ωB97X-D3(BJ) run on reaction of Ga(C2H5)3 with CH3CH2OH to form Ga(CH3CH2O)(C2H5)2 and C2H6 in the gas phase finished: new Ga–O bond length in the first product = 1.80 Å, Mayer bond order of the first product's new gallium–oxygen bond = 1.03, Hirshfeld charge of Ga in the first product = 0.54 e, length of the newly formed H–C bond in the second product = 1.10 Å, Mayer bond order of the new H-C bond in the second product = 0.98
B3LYP-D4/C-PCM run on second intermediate in the cleavage of the Ga–O bond of the Ga2O3 cluster model GaCl2(H2O)-OGa(OH)2(H2O) by HF2⁻ in aqueous solution, 3 further explicit waters, etchant at 1 mol/L, a path on which the metal first binds the new group; at this point: with the bond whole and a new group other than water on the metal finished: r(Ga–O_leaving) = 2.043 Å